{"formula": "theta-Al2O3", "sg": "No. 12", "case": "Vac_O, charge -1, spin 1/2, on the O site with 3 Al at a mean 1.79 Å, about Cs symmetry, nucleus: Al with 3 O at 1.81 to 1.88 Å and 1 Al at 2.46 Å, 3.04 Å from the atom with the most spin, mean of 2 alike", "xc": "PBEsol on HSE06 geometries", "remark": "the isotropic part lacks core polarization", "isotropic ²⁷Al HFCC [MHz]": 153, "b(²⁷Al) = (A∥ − A_iso)/2 [MHz]": 18.8}
{"formula": "w-AlN", "case": "P_Al, charge -1, spin 1/2, about Cs symmetry, nucleus: Al with 4 N at 1.82 to 1.91 Å, 3.5 Å from the atom with the most spin, mean of 2 alike", "xc": "PBEsol on HSE06 geometries", "remark": "this charge is never the stable one; the isotropic part lacks core polarization", "isotropic ²⁷Al HFCC [MHz]": -5.95, "b(²⁷Al) = (A∥ − A_iso)/2 [MHz]": -0.48}